compound  symmetry  case  functional  remark  result  experiment
NiZn  P-6m2, hexagonal  -  GGA-PBE  -  D(E_F) 0.700 states/eV per atom  -
CsNdO2  I41/amd, tetragonal  -  r2SCAN meta-GGA  doubtful: the run may have ended in a false, metastable or unconverged electronic or spin state  D(E_F) 1.836 states/eV per atom; spin polarisation near the Fermi level 100 %; maximum site-projected spin moment 2.929 μB  -
TiSiS2  Pmm2, orthorhombic  +1% axial strain in the [100] direction  PBE+D3(BJ)  -  D(E_F) 0.191 states/eV per atom; average electron speed at the Fermi level 4.314 10⁵ m/s; total energy per atom referenced to zero strain 0.649 meV/atom; stress along the uniaxial loading direction (positive for tension) 1.202 GPa  -
HfFeSe  F-43m, cubic  uniaxial [111] strain of +2.4%, laterally clamped  DFT-LDA  -  D(E_F) 0.140 states/eV per atom  -
CaHg5  F-43m, cubic  -  PBE+D3(BJ)  doubtful  D(E_F) 0.549 states/eV per atom  -
MgZrAgTl  F-43m, cubic  -  GGA-PBEsol  -  D(E_F) 0.391 states/eV per atom; average electron speed at the Fermi level 4.501 10⁵ m/s  -
NbTi3Si2Ge2  Pm, monoclinic  biaxial ε_∥ = -1.5%, (001) plane  GGA-PBE  -  D(E_F) 0.624 states/eV per atom; total energy per atom referenced to zero strain 3.665 meV/atom; direction-averaged in-plane stress σ_ip (positive for tension) -2.491 GPa  -
MnFeBr4  -  free-standing 2D crystal, uniaxial strain of +1% in the sheet plane, transverse to the shortest primitive vector  RPBE  -  D(E_F) 0.840 states/eV per atom; spin polarisation near the Fermi level -100 %; maximum site-projected spin moment 4.359 μB  -
Cu5AgSn2  Pmm2, orthorhombic  using the Cu5NiSn2 cell parameters  BLYP  -  D(E_F) 0.265 states/eV per atom  -
TlInAsBr  Fmmm, orthorhombic  biaxial ε_∥ = +2%, (100) plane  GGA-PBEsol  -  D(E_F) 0.174 states/eV per atom; total energy per atom referenced to zero strain 1.900 meV/atom; direction-averaged in-plane stress σ_ip (positive for tension) 0.733 GPa  -
Au2ZnSnTe4  I-42m, tetragonal  [110], [001] shear strain component = +2.25%  PBEsol+D3  -  D(E_F) 0.214 states/eV per atom  -
InBSbAs  Pmm2, orthorhombic  -  GGA-PBEsol  -  D(E_F) 0.490 states/eV per atom; average electron speed at the Fermi level 6.126 10⁵ m/s  -
ScNbC2  R-3m, rhombohedral  biaxial ε_∥ = +1%, (0001) plane  AM05  -  D(E_F) 0.164 states/eV per atom; average electron speed at the Fermi level 5.261 10⁵ m/s  -
As2O5  Cmmm, orthorhombic  -  GGA-PBEsol  -  D(E_F) 0.195 states/eV per atom  -
Fe2CoPt  Pmmm  on the lattice of Fe2CoCu  GGA-PBEsol  -  D(E_F) 1.500 states/eV per atom; average electron speed at the Fermi level 2.352 10⁵ m/s; spin polarisation near the Fermi level 39.64 %; maximum site-projected spin moment 2.089 μB  -
Mn6IrPt  P-6m2, hexagonal  biaxial ε_∥ = +1%, (0001) plane  vdW-DF-C09  -  D(E_F) 0.777 states/eV per atom  -
Al3NSb2  P3m1, trigonal  biaxial ε_∥ = -2.4%, (0001) plane  GGA-PBE  doubtful  D(E_F) 0.362 states/eV per atom; total energy per atom referenced to zero strain 7.628 meV/atom  -
VN  P4/nmm, tetragonal  at p = 8 GPa  GGA-PBE  -  D(E_F) 0.769 states/eV per atom; average electron speed at the Fermi level 4.501 10⁵ m/s  -
NiZnGa2  P-3m1, trigonal  -  GGA-PBEsol  -  D(E_F) 0.516 states/eV per atom; average electron speed at the Fermi level 7.741 10⁵ m/s  -
C15 TiCo2  -  uniaxial [001] strain of +3%, laterally clamped  optB88-vdW  -  D(E_F) 1.497 states/eV per atom  -
L12 MnNi3  -  -  r2SCAN+rVV10  -  D(E_F) 0.440 states/eV per atom; spin polarisation near the Fermi level -28.58 %; maximum site-projected spin moment 3.600 μB  ordered moment = 3.15 μB (for Mn, atomically ordered alloy, approximate value)
HfWS3Se  P3m1, trigonal  using the ReWS3Se cell parameters  vdW-DF-cx  -  D(E_F) 0.222 states/eV per atom  -
Al4C2Ge  R3m, rhombohedral  at p = 3 GPa  r2SCAN meta-GGA  doubtful: the k-mesh, or the interpolation on it, may be too coarse  D(E_F) 0.235 states/eV per atom  -
NiS  Fm-3m, cubic  -  revPBE  -  D(E_F) 0.731 states/eV per atom; average electron speed at the Fermi level 6.356 10⁵ m/s  -